Calculated properties

Calculations on CdTiAlGa [No. 25] with HSE06 yield a mean atomic volume of 16.8 A^3/atom.
Calculations on BaBi<sub>2</sub> [No. 141] with MACE-MPA-0 (machine-learned potential) yield a mean atomic volume of 37.4 A^3/atom.
With r²SCAN, we obtain for ordered PbZn<sub>0.5</sub>Hg<sub>0.5</sub>Te<sub>2</sub> [No. 10] a mean atomic volume of 30.2 A^3/atom.
Calculations on HfTiSnSe<sub>2</sub>S<sub>4</sub> [No. 8] with rev-vdW-DF2 yield a mean atomic volume of 22.7 A^3/atom.
Calculations on Zr3NbTi2Ge4 [Amm2] with r²SCAN yield a mean atomic volume of 17.9 A^3/atom.
Calculations on GaB4As5 [Imm2] with PBEsol yield a mean atomic volume of 15.2 A^3/atom.
Calculations on LaZrTe<sub>3</sub> [No. 12] with PET-MAD-S 1.6 (machine-learned potential) yield a mean atomic volume of 31.8 A^3/atom.
Calculations on Fe<sub>3</sub>Co<sub>2</sub>Pt<sub>4</sub> [No. 12] with PBEsol yield a mean atomic volume of 13.0 A^3/atom.
With r²SCAN, we obtain for Mg2Au3Ag3Hg [Cm] a mean atomic volume of 17.8 A^3/atom.
With PET-OMAD-S (machine-learned potential), we obtain for ZnCdHg<sub>4</sub>Se<sub>2</sub>Te<sub>4</sub> [No. 5] (remark: doubtful: it relaxed to a cell whose proportions differ from the given one's by over 8%) a mean atomic volume of 28.0 A^3/atom.
Calculations on ordered Cd<sub>0.5</sub>Hg<sub>0.5</sub>Se<sub>0.5</sub>Te<sub>0.5</sub> [No. 26] with MACE-MPA-0 (machine-learned potential) yield a mean atomic volume of 33.6 A^3/atom.
With HSE06, we obtain for GaB<sub>4</sub>As<sub>3</sub>PSb [No. 1] a mean atomic volume of 15.5 A^3/atom.